{"formula": "Zr2Pd9Bi", "sg": "P4/mmm, No. 123", "xc": "r2SCAN", "avg. Bader vol. (Zr) [Å3]": 12.4, "avg. Bader vol. (Pd) [Å3]": 17.0, "avg. Bader vol. (Bi) [Å3]": 19.4}
{"formula": "Sr2TiSnO6", "sg": "C2/m, No. 12", "xc": "GW (G₀W₀@r²SCAN)", "theoretical band-gap energy [eV]": 5.25}
{"formula": "SrAl2O4", "sg": "C2, No. 5", "xc": "r2SCAN", "valence-band hole effective mass at an angle of 16° to c [m_0]": 8.4, "hole effective mass at 16° from the normal to the bc plane [m_0]": 11, "m*h,b [m_0]": 15}
{"formula": "LaCoRuO6", "sg": "P312, No. 149", "xc": "r²SCAN+U", "avg. Bader vol. (La) [Å3]": 19.0, "avg. Bader vol. (Co) [Å3]": 6.9, "avg. Bader vol. (Ru) [Å3]": 9.4, "avg. Bader vol. (O) [Å3]": 12.9}
{"formula": "Y4Bi2AsP", "sg": "P2/m", "xc": "r²SCAN+rVV10", "mean interband ε″ (800–2500 nm)": 10}
{"formula": "Co3NiAl4", "sg": "P4/mmm, No. 123", "xc": "r2SCAN", "CIELAB lightness": 73, "CIELAB a*": 1, "CIELAB yellow-blue coordinate b*": 7, "metric chroma C*ab": 7}
{"formula": "NaHF2", "sg": "I4/mcm", "xc": "r2SCAN", "electron effective mass for density of states calculations [m_0]": 0.57, "effective density of states at the conduction band edge at 300 K [cm^-3]": 1.1e+19, "effective mass of a hole (m*h) [m_0]": 4.2, "valence-band density-of-states effective mass [m_0]": 10, "valence-band effective DOS at 300 K [cm^-3]": 8.1e+20, "ΔE(VB1–VB2) [eV]": 0.02}
{"formula": "CrMn6Ge6", "sg": "P6/mmm, No. 191", "xc": "r2SCAN", "Mn NQCC (absolute value) [MHz]": 47.3, "highest Mn NQR frequency [MHz]": 13.9}